Computed values

wurtzite Al$_{0.67}$Sc$_{0.33}$N with 8.33% Y on the cation sublattice ((0001) film with ε$_{xx}$ = ε$_{yy}$ = +3% in the film plane, one Al$_{28}$Sc$_{16}$Y$_{4}$N$_{48}$ SQS supercell, all dipoles reversed together via the layered hexagonal structure) was studied in HSE06 on r2SCAN+rVV10 geometries (remark: not checked against measurements), where its ferroelectric switching energy barrier equals 75.1 meV per formula unit.

Within r2SCAN, wurtzite GaN with 33.3% Sc on the cation sublattice ((0001) film with ε$_{xx}$ = ε$_{yy}$ = +3% in the film plane, one Ga$_{32}$Sc$_{16}$N$_{48}$ SQS supercell, all dipoles reversed together via the layered hexagonal structure) (remark: not checked against measurements) is found to have a ferroelectric switching energy barrier of 184.2 meV per formula unit and a relative energy of the reversed state (initial state = 0, dopants not redistributed) of 0.8 meV per formula unit.

polar orthorhombic (Pca21) HfO2 with Mg on 3.12% of the cation sites and compensating vacancies on 1.56% of the O sites ((111) film at +3% biaxial strain, one quasi-random Hf31MgO63 cell, uniform polarization reversal through the tetragonal structure) was studied in HSE06 on r2SCAN+rVV10 geometries (remark: not checked against measurements; the tetragonal structure is no minimum here, so the path may pass by others), where its ferroelectric switching energy barrier equals 34.5 meV per formula unit.

HfO$_{2}$ in the polar orthorhombic Pca2_1 phase ((111) orientation, +2% biaxial strain, uniform P reversal, polar ↔ spacer layer exchange) was studied in PBEsol (remark: not checked against measurements), where its ferroelectric switching energy barrier equals 63.5 meV per formula unit and its P$_{sp}$ (half the switching charge along c) equals 49.2 μC/cm2.

AlN (wurtzite), Zn content 33.3% and V content 16.7% of cation sites (unstressed, one Al$_{24}$Zn$_{16}$V$_{8}$N$_{48}$ SQS, +P to −P along the lowest unconstrained path located, 48 f.u. switched) was studied in HSE06 on r2SCAN+rVV10 geometries (remark: not checked against measurements), where its ferroelectric switching energy barrier equals 41.9 meV per formula unit.

wurtzite Al0.83Sc0.17N with La on 16.7% of the cation sites (stress-free, one quasi-random Al32Sc8La8N48 cell, uniform polarization reversal through the layered hexagonal structure) was studied in HSE06 on r2SCAN+rVV10 geometries (remark: not checked against measurements), where its ferroelectric switching energy barrier equals 211.2 meV per formula unit.

polar orthorhombic (Pca21) ZrO2 with Cr on 12.5% of the cation sites and compensating vacancies on 3.12% of the O sites (stress-free, one quasi-random Zr28Cr4O62 cell, uniform polarization reversal with the polar and spacer layers swapping roles) was studied in PBEsol (remark: not checked against measurements), where its ferroelectric switching energy barrier equals 68.5 meV per formula unit, its relative energy of the reversed state (initial state = 0, dopants not redistributed) equals 36.9 meV per formula unit and its P$_{sp}$ (half the switching charge along c) equals 43.2 μC/cm2.

Within r2SCAN, Ce-doped polar orthorhombic Hf$_{0.5}$Zr$_{0.5}$O$_{2}$ (Pca2₁) with Ce on 12.5% of cation sites (unstressed, one Hf$_{14}$Zr$_{14}$Ce$_{4}$O$_{64}$ SQS, uniform polarization inversion, SA-type oxygen displacement across the cation planes, Pbcm structure on the path) (remark: not checked against measurements) is found to have a ferroelectric switching energy barrier of 157.0 meV per formula unit, a relative energy of the reversed state (initial state = 0, dopants not redistributed) of 0.1 meV per formula unit and a P$_{sp}$ (half the switching charge along c) of 72.1 μC/cm2.